DFT results

detailed balance with unit sticking on r2SCAN+rVV10//rev-vdW-DF2 predicts that BH2OC(CF3)(CHC(CF3)(O)) adsorbed on Ir(100) (remark: the same calculation in rev-vdW-DF2 missed its lab check on binding energies; a lower, chelated state may have been missed; some starts fell apart, so it may be short-lived) has a log10 of the desorption rate constant in s⁻¹ (200 °C) of -8.4, a log10 of the desorption rate constant in s⁻¹ (300 °C) of -3.6 and a log10 of the desorption rate constant in s⁻¹ (400 °C) of -0.3.
detailed balance with unit sticking on r2SCAN+rVV10//rev-vdW-DF2 gives Al(CH3)ClI adsorbed on Al/Cu-terminated θ-CuAl2(101) (remark: the same calculation in rev-vdW-DF2 missed its lab check on binding energies) a log10 of the desorption rate constant in s⁻¹ (200 °C) of -1.2, a log10 of the desorption rate constant in s⁻¹ (300 °C) of 2.0 and a log10 of the desorption rate constant in s⁻¹ (400 °C) of 4.2.
detailed balance with unit sticking on r2SCAN+rVV10//rev-vdW-DF2 gives CH3I on Al-terminated Ni2Al3(10-11) (remark: the same calculation in rev-vdW-DF2 missed its lab check on binding energies) a log10 of the desorption rate constant in s⁻¹ (200 °C) of 8.2, a log10 of the desorption rate constant in s⁻¹ (300 °C) of 9.2 and a log10 of the desorption rate constant in s⁻¹ (400 °C) of 9.9.
detailed balance with unit sticking on rev-vdW-DF2 gives AlCl2I on Al-terminated NiAl(100) (remark: this method missed its lab check on binding energies; some starts fell apart, so it may be short-lived) a log10 of the desorption rate constant in s⁻¹ (200 °C) of -13.1, a log10 of the desorption rate constant in s⁻¹ (300 °C) of -7.9 and a log10 of the desorption rate constant in s⁻¹ (400 °C) of -4.3.
detailed balance with unit sticking on r2SCAN+rVV10//rev-vdW-DF2 predicts that Al(C2H5)2F adsorbed on Al-terminated D023-ZrAl3(110) (remark: the same calculation in rev-vdW-DF2 missed its lab check on binding energies; some starts fell apart, so it may be short-lived) has a log10 of the desorption rate constant in s⁻¹ (200 °C) of -1.7, a log10 of the desorption rate constant in s⁻¹ (300 °C) of 1.7 and a log10 of the desorption rate constant in s⁻¹ (400 °C) of 4.2.
detailed balance with unit sticking on optB88-vdW//rev-vdW-DF2 predicts that Rh(100) with adsorbed AlCl (remark: the same calculation in rev-vdW-DF2 missed its lab check on binding energies) has a log10 of the desorption rate constant in s⁻¹ (200 °C) of -23.0, a log10 of the desorption rate constant in s⁻¹ (300 °C) of -16.3 and a log10 of the desorption rate constant in s⁻¹ (400 °C) of -11.6.
detailed balance with unit sticking on optB88-vdW//rev-vdW-DF2 predicts that AlCpCl2 adsorbed on Al/Cu-terminated η2-CuAl(001) (axes b < c < a) (remark: the same calculation in rev-vdW-DF2 missed its lab check on binding energies) has a log10 of the desorption rate constant in s⁻¹ (200 °C) of -7.5, a log10 of the desorption rate constant in s⁻¹ (300 °C) of -3.2 and a log10 of the desorption rate constant in s⁻¹ (400 °C) of -0.2.
detailed balance with unit sticking on r2SCAN+rVV10//rev-vdW-DF2 gives CH3CH(CH3)NCHCHNC(CH2)CH3* on NiSi(010) (Ni/Si termination, cell with b < a < c) (remark: the same calculation in rev-vdW-DF2 missed its lab check on binding energies) a log10 of the desorption rate constant in s⁻¹ (200 °C) of -28.4, a log10 of the desorption rate constant in s⁻¹ (300 °C) of -19.7 and a log10 of the desorption rate constant in s⁻¹ (400 °C) of -13.7.
detailed balance with unit sticking on rev-vdW-DF2 predicts that Al(CH3CH(CH2)CH3)2(Me-amd) adsorbed on Al/Ru-terminated RuAl(110) (Me-amd: N,N'-dimethylacetamidinate) (remark: this method missed its lab check on binding energies) has a log10 of the desorption rate constant in s⁻¹ (200 °C) of -6.5, a log10 of the desorption rate constant in s⁻¹ (300 °C) of -1.5 and a log10 of the desorption rate constant in s⁻¹ (400 °C) of 1.9.
detailed balance with unit sticking on optB88-vdW//rev-vdW-DF2 gives Al(Me-amd)Cl2 adsorbed on Al/Rh-terminated RhAl(110) (Me-amd: N,N'-dimethylacetamidinate) (remark: the same calculation in rev-vdW-DF2 missed its lab check on binding energies) a log10 of the desorption rate constant in s⁻¹ (200 °C) of 1.2.
detailed balance with unit sticking on r2SCAN+rVV10//rev-vdW-DF2 predicts that cyclo-CH2CH2CH2CH2CH2CH2CH2CH2 adsorbed on Pt(111) (remark: the same calculation in rev-vdW-DF2 missed its lab check on binding energies) has a log10 of the desorption rate constant in s⁻¹ (200 °C) of 5.1, a log10 of the desorption rate constant in s⁻¹ (300 °C) of 7.1 and a log10 of the desorption rate constant in s⁻¹ (400 °C) of 8.4.
detailed balance with unit sticking on r2SCAN+rVV10//rev-vdW-DF2 predicts that SiI4* on Si/Ti-terminated Ti5Si3(0001) (remark: the same calculation in rev-vdW-DF2 missed its lab check on binding energies; run without spin, with rev-vdW-DF2's change with spin added; the program warned about an electronic state; some starts fell apart, so it may be short-lived) has a log10 of the desorption rate constant in s⁻¹ (200 °C) of -5.8, a log10 of the desorption rate constant in s⁻¹ (300 °C) of -2.0 and a log10 of the desorption rate constant in s⁻¹ (400 °C) of 0.7.
detailed balance with unit sticking on rev-vdW-DF2 gives Mo(N(CH3)2)4 adsorbed on Si-terminated tetragonal MoSi2(112) (remark: this method missed its lab check on binding energies; some starts fell apart, so it may be short-lived) a log10 of the desorption rate constant in s⁻¹ (200 °C) of -8.6, a log10 of the desorption rate constant in s⁻¹ (300 °C) of -3.1 and a log10 of the desorption rate constant in s⁻¹ (400 °C) of 0.7.